PBE+D3(BJ) run on GaInS2 (space group P-6m2), under biaxial strain of +4.5% in the (0001) plane, other dimensions fixed (remark: doubtful) finished: wavenumber of the lowest-lying optical phonon at the Brillouin zone centre (negative if imaginary) = 24.92 cm^-1
PBE+D3(BJ) run on chalcopyrite CdSiAs2 (space group I-42d), +4.5% biaxial strain in the (001) plane, other dimensions held finished: wavenumber of the lowest-lying optical phonon at the Brillouin zone centre (negative if imaginary) = 47.02 cm^-1
PBEsol run on paraelectric hexagonal GaO3Y finished: wavenumber of the lowest-lying optical phonon at the Brillouin zone centre (negative if imaginary) = 90.06 cm^-1
LDA run on MnFe (space group P4/mmm), -1.5% biaxial strain in the (100) plane (remark: doubtful) finished: wavenumber of the lowest-lying optical phonon at the Brillouin zone centre (negative if imaginary) = 181.9 cm^-1
PET-OMat-S (machine-learned potential) run on Pd2Pt3RuSi3 (space group Amm2) finished: wavenumber of the lowest-lying optical phonon at the Brillouin zone centre (negative if imaginary) = 63.55 cm^-1
CHGNet 0.3.0 (machine-learned potential) run on Ca3In (space group Fm-3m), -0.75% biaxial strain in the (111) plane finished: wavenumber of the lowest-lying optical phonon at the Brillouin zone centre (negative if imaginary) = 76.79 cm^-1
MACE-MPA-0 (machine-learned potential) run on Fe2MnNi8Pt (space group Pmmm) finished: wavenumber of the lowest-lying optical phonon at the Brillouin zone centre (negative if imaginary) = 93.14 cm^-1
PET-OMat-S (machine-learned potential) run on C4MoTi2Zr (space group C2/m) finished: wavenumber of the lowest-lying optical phonon at the Brillouin zone centre (negative if imaginary) = 143.0 cm^-1
EAM (force field) run on Al2CoTi (space group Fm-3m) finished: wavenumber of the lowest-lying optical phonon at the Brillouin zone centre (negative if imaginary) = 139.6 cm^-1
LDA run on GeO4Si (space group Cmmm) finished: wavenumber of the lowest-lying optical phonon at the Brillouin zone centre (negative if imaginary) = 175.6 cm^-1
PBE run on Cl2Zn (space group P4_2/mnm) finished: wavenumber of the lowest-lying optical phonon at the Brillouin zone centre (negative if imaginary) = -82.48 cm^-1, average high-frequency dielectric constant = 3.742, directionally averaged long-wavelength refractive index = 1.934, n_e − n_o = 0.072; vs measured: Cl2Zn (α, I-42d): refractive index 1.713 (at 589 nm, higher of two principal indices)
PET-OMAD-S (machine-learned potential) run on C6Si5V (space group P-4m2) finished: wavenumber of the lowest-lying optical phonon at the Brillouin zone centre (negative if imaginary) = 145.9 cm^-1